DFT results

Zr$_{2}$Rh intermetallic (space group I4/mcm, no. 140)
functional: PET-OMat-S (machine-learned potential)
minimum optical phonon frequency ω$_{min}$ at the Γ point (imaginary modes negative): 73.23 cm⁻¹

ZrN (zirconium nitride) (space group P6$_{3}$/mmc, no. 194)
functional: WC
minimum optical phonon frequency ω$_{min}$ at the Γ point (imaginary modes negative): 179.8 cm⁻¹

HgZn3Se2Te2 (space group Pmm2), +1.5% uniaxial strain along [100]
functional: Stillinger-Weber (force field)
minimum optical phonon frequency ω$_{min}$ at the Γ point (imaginary modes negative): 52.30 cm⁻¹

BaCaHf$_{2}$O$_{6}$ (barium calcium hafnium oxide) (space group P4/mmm, no. 123)
functional: MACE-MPA-0 (machine-learned potential)
minimum optical phonon frequency ω$_{min}$ at the Γ point (imaginary modes negative): -133.3 cm⁻¹

MgAl$_{2}$ZrO$_{6}$ (magnesium aluminum zirconium oxide) (space group P4/mmm, no. 123)
functional: PBEsol
minimum optical phonon frequency ω$_{min}$ at the Γ point (imaginary modes negative): -236.8 cm⁻¹
mean clamped-ion dielectric constant: 5.200

LaPd$_{3}$Se$_{4}$ (lanthanum palladium selenide) (space group Pm$\bar{3}$n, no. 223)
functional: PBE
minimum optical phonon frequency ω$_{min}$ at the Γ point (imaginary modes negative): -28.61 cm⁻¹

PbGe$_{7}$ (lead germanide) (space group Pmm2, no. 25)
functional: GFN1-xTB (tight binding)
minimum optical phonon frequency ω$_{min}$ at the Γ point (imaginary modes negative): 32.05 cm⁻¹

Pb$_{2}$SbVO$_{6}$ (space group Pmm2, no. 25)
functional: SevenNet-0 (machine-learned potential)
minimum optical phonon frequency ω$_{min}$ at the Γ point (imaginary modes negative): -32.57 cm⁻¹

ZnSiN2 (space group R3m), +1% biaxial strain in the (0001) plane
functional: PBE
minimum optical phonon frequency ω$_{min}$ at the Γ point (imaginary modes negative): 167.0 cm⁻¹

FeCO$_{3}$ (space group R$\bar{3}$c, no. 167), under 5 GPa pressure
functional: LDA
minimum optical phonon frequency ω$_{min}$ at the Γ point (imaginary modes negative): 170.4 cm⁻¹

PbGeC$_{2}$ (space group P$\bar{4}$m2, no. 115), +2% uniaxial deformation along [110], cell otherwise fixed
functional: PET-OMat-S (machine-learned potential)
minimum optical phonon frequency ω$_{min}$ at the Γ point (imaginary modes negative): 131.2 cm⁻¹

h-MgO, under 16 GPa pressure
functional: PBEsol
minimum optical phonon frequency ω$_{min}$ at the Γ point (imaginary modes negative): 299.7 cm⁻¹

Pd$_{3}$Fe intermetallic (space group C2/m, no. 12)
functional: PET-OMat-S (machine-learned potential)
minimum optical phonon frequency ω$_{min}$ at the Γ point (imaginary modes negative): 105.0 cm⁻¹

HfSiC$_{2}$ (space group R3m, no. 160)
functional: r²SCAN
minimum optical phonon frequency ω$_{min}$ at the Γ point (imaginary modes negative): 140.7 cm⁻¹

InSe (indium selenide) (space group I4/mcm, no. 140)
functional: PET-OMAD-S (machine-learned potential)
minimum optical phonon frequency ω$_{min}$ at the Γ point (imaginary modes negative): -30.93 cm⁻¹

MgCdF$_{4}$ (magnesium cadmium fluoride) (space group Cmmm, no. 65), -3% biaxial strain parallel to (010)
functional: PBEsol
remark: doubtful
minimum optical phonon frequency ω$_{min}$ at the Γ point (imaginary modes negative): -76.88 cm⁻¹

ScInN$_{2}$ (scandium indium nitride) (space group P4/mmm, no. 123), shear strain of +3.38% between the [100] and [001] directions
functional: MACE-MPA-0 (machine-learned potential)
minimum optical phonon frequency ω$_{min}$ at the Γ point (imaginary modes negative): 144.9 cm⁻¹

TaNbN$_{2}$ (tantalum niobium nitride) (space group Pmm2, no. 25)
functional: PBEsol
minimum optical phonon frequency ω$_{min}$ at the Γ point (imaginary modes negative): 208.5 cm⁻¹

Cs$_{2}$PbSnI$_{6}$ (cesium lead tin iodide) (space group P4/mmm, no. 123)
functional: PBE
minimum optical phonon frequency ω$_{min}$ at the Γ point (imaginary modes negative): -36.63 cm⁻¹

RhCo3Ni4Al8 (space group P4/mmm)
functional: LDA
minimum optical phonon frequency ω$_{min}$ at the Γ point (imaginary modes negative): 63.83 cm⁻¹

BaTiTe$_{2}$H$_{2}$ (space group Pmm2, no. 25), +0.75% biaxial strain parallel to (100)
functional: PBE
minimum optical phonon frequency ω$_{min}$ at the Γ point (imaginary modes negative): 60.05 cm⁻¹

CdHgSe2 (space group P3m1), -1.5% uniaxial strain along [1-100]
functional: PET-OMat-S (machine-learned potential)
minimum optical phonon frequency ω$_{min}$ at the Γ point (imaginary modes negative): 28.11 cm⁻¹

Mn$_{2}$Ag$_{3}$Ni$_{3}$ intermetallic (space group P$\bar{4}$m2, no. 115)
functional: MACE-MPA-0 (machine-learned potential)
minimum optical phonon frequency ω$_{min}$ at the Γ point (imaginary modes negative): 89.25 cm⁻¹

In2O3 (space group R-3c), on the lattice of Ti2O3
functional: LDA
minimum optical phonon frequency ω$_{min}$ at the Γ point (imaginary modes negative): 96.58 cm⁻¹

CuPt-ordered In$_{2}$PAs (space group R3m, no. 160), biaxially strained by +3% in the (0001) plane, cell otherwise fixed
functional: PBE
minimum optical phonon frequency ω$_{min}$ at the Γ point (imaginary modes negative): 49.77 cm⁻¹

Al4SbPAs2 (space group Pm), -3% biaxial strain in the (001) plane
functional: GFN1-xTB (tight binding)
minimum optical phonon frequency ω$_{min}$ at the Γ point (imaginary modes negative): -52.13 cm⁻¹

Tc$_{2}$Al intermetallic (space group I4/mmm, no. 139), uniaxial strain ∥ [001]: -0.75%
functional: PBEsol
minimum optical phonon frequency ω$_{min}$ at the Γ point (imaginary modes negative): 270.8 cm⁻¹

CdSiP2 (space group I-42d), on the lattice of CdSiAs2
functional: PBEsol
minimum optical phonon frequency ω$_{min}$ at the Γ point (imaginary modes negative): 68.99 cm⁻¹

Mg$_{5}$Cd$_{3}$Se$_{8}$ (magnesium cadmium selenide) (space group P222, no. 16)
functional: PET-MAD-S 1.6 (machine-learned potential)
minimum optical phonon frequency ω$_{min}$ at the Γ point (imaginary modes negative): 45.82 cm⁻¹

Al$_{2}$SbAs (space group Pmn2$_{1}$, no. 31)
functional: MACE-MPA-0 (machine-learned potential)
minimum optical phonon frequency ω$_{min}$ at the Γ point (imaginary modes negative): 63.07 cm⁻¹

trigonal K$_{2}$GeF$_{6}$
functional: PBEsol
remark: doubtful
minimum optical phonon frequency ω$_{min}$ at the Γ point (imaginary modes negative): 80.57 cm⁻¹

Mg$_{2}$SSe (space group R3m, no. 160)
functional: PBEsol
minimum optical phonon frequency ω$_{min}$ at the Γ point (imaginary modes negative): 65.25 cm⁻¹
mean clamped-ion dielectric constant: 4.441
long-wavelength index of refraction (isotropic average): 2.107
extraordinary minus ordinary refractive index: -0.005